Simulation summary

1. F in place of one Rh atom in the top plane of the Rh(111) surface, F relaxes off the site: RPBE on rescaled rev-vdW-DF2 geometries (remark: the same calculation in rev-vdW-DF2 missed its lab check on pure metals) substitution energy (F taken from gaseous HF minus ½ H2, Rh returned to solid Rh) 1.25 eV, segregation energy (from the like site 4.3 Å deep, negative if this site is favored) -2.78 eV